DFT results

- Ta(cyclo[CCHCHCHCH])(CO)4 adsorbed on Al-terminated Al3Ta(110): rev-vdW-DF2 (remark: this method missed its lab check) energy of formation from Ta(s), CH4(g), H2O(g) and H2(g) 11.81 eV
- SiO2/Si0.75Ge0.25(001) interface with the Si0.75Ge0.25 strained to Si, Si dangling bond (backed by two Si and one Ge, a centre of the Pb family) near the interface, 0.9 Å into the Si0.75Ge0.25 from interface 1, total charge 0, reaction: Si-H + H′2 → Si-H′ + HH′: r²SCAN + transition-state theory with a kT/h prefactor (remark: one path at one site in one model; the same calculation in HSE06 missed its lab check) log10 of the ZPE-corrected forward rate constant in s⁻¹ at 125 °C -18.3, log10 of the ZPE-corrected forward rate constant in s⁻¹ at 400 °C -5.3, log10(k_rev/s⁻¹) with zero-point energy correction at 125 °C -16.9, log10(k_rev/s⁻¹) with zero-point energy correction at 400 °C -4.5
- rutile SnO2 [P42/mnm], Cd on Sn's site, charge -2: r2SCAN ⟨q_Bader⟩ over 6 O atoms at 2.2 Å from the defect centre -1.27 e, ⟨q_Bader⟩ over 2 Sn atoms at 3.2 Å from the defect centre 2.58 e, ⟨q_Bader⟩ over 4 O atoms at 3.6 Å from the defect centre -1.29 e, ⟨q_Bader⟩ over 3 Sn atoms at 3.7 Å from the defect centre 2.57 e
- methylated amorphous SiO2 (a model of SiOCH), with 2.8 Si-CH3 and 1.4 OH per nm², TiBr4 adsorbed, 1.45 nm² cell: r²SCAN+rVV10 (remark: not checked against measurements; one patch of a glass that a learned potential made; the slab may have a lower form) energy of molecular adsorption, with negative values meaning bound -0.57 eV
- bare Si(001) slab with the (2×1) reconstruction, band of the umbrella of CH3 bonded to Si (one mode per cell) at the reacting site after the step SiH3CH3(g) → SiH2CH3* + H* (at neighbouring atoms of two dimers in one row (bare Ge and bare Ge)), A_cell = 2.4 nm²: r²SCAN+rVV10 (remark: not checked against measurements; this method's intensities are noisy on Si and Ge, and weak ones by twofold or more; the product may have lower forms) I_IR per cell (E ⊥ surface) 0.9 km/mol
- the gas-phase dissociative electron attachment e⁻ + SbBr2(NH2) → SbBr(NH2) + Br⁻: B2GP-PLYP-D3(BJ)//ωB97X-D3(BJ) (remark: not checked against measurements) thermochemical threshold E_th(0 K) -0.36 eV
- the hcp Ru(0001) / C11b MoSi2(110) junction, listed from the bottom up, matched at 3:1 surface cells, strained by up to 1.9%, close-packed rows parallel: r²SCAN + Landauer transport (remark: this method missed its lab check on sharp joins of pure metals; an idealized interface; sensitive to the cell, as the crystal has few channels) AR 16.1 fΩ m², average reflection probability R for electrons incident from the lower Ru side 97.2 %, mean electron reflection probability, upper MoSi2 side 58.2 %, Landauer conductance per unit area 0.04821 ×10¹⁵ S/m²
- aqueous species GaF(H2O)5²⁺, octahedrally coordinated, singlet spin state: ωB97M-V/SMD//B3LYP-D4 with no outer waters Ga–F Wiberg bond index 0.56, lowest Ga–H2O bond order (Wiberg) 0.37, maximum Ga–OH₂ Wiberg bond index 0.38
- organosilica glass (SiCOH) with equimolar CH3 and Si (model composition Si22C22O33H66), reaction Si-O + HBr → Si-Br + H-O of one molecule with one Si-O bond, attack on Si bonded to 3 O and 1 C, cleaving one typical 1.63 Å bond to O that bridges 2 Si at 148°: PBE0-D3(BJ) on r²SCAN+rVV10 geometries (remark: the glass is a bond-switching model) calculated E_g(Γ) before the molecule arrives 7.66 eV, calculated E_g (supercell, Γ, pre-reaction complex) 7.58 eV, calculated HOMO–LUMO gap of the transition-state cell at Γ 6.68 eV, calculated E_g (supercell, Γ, product state) 7.39 eV
- O-vacancy defect in amorphous Ga2O3, number of atoms: 180, sample index: 1: HSE06 (remark: a learned potential made the glass; not checked against measurements; the highest saddle's energy is only estimated) long-range migration enthalpy E_m from the ground-state site, q = +2 1.97 eV
- gaseous MoMeCl3⁻, quartet, anion of: trichloro(methyl)molybdenum: ωB97M-V//ωB97X-D3(BJ) (remark: the doublet is spin-contaminated, so the true gap may differ much) electronic energy of the doublet relative to the quartet 0.52 eV
- TiO2 in the rutile structure with Mg on 1 of the Ti sites and 1 O site left vacant in 8 formula units, most stable arrangement found, (110)-oriented film, +2% in-plane biaxial strain, P1 symmetry, axes of the ideal rutile cell, a ≤ b, monodomain, clamped-cell response at 0 K: LDA (remark: the same calculation in r2SCAN+rVV10 missed its lab check; for one orientation of the dopants; the cell is polar, so this may be a frozen ferroelectric's response; undoped rutile TiO2 comes out much too soft) smallest principal component of the static permittivity tensor 45.5, middle principal value of the diagonalised static permittivity tensor 63.2, maximum principal static relative permittivity 610